Computed values

[r²SCAN] N impurity at the (10-12) symmetric tilt boundary with [1-210] tilt axis in hexagonal close-packed Ru, Γ = 1/0.69 atoms/nm² (remark: this method missed its lab check): E_seg at the most stable segregation site, relative to an interstitial site in bulk Ru (negative if bound) = -1.08 eV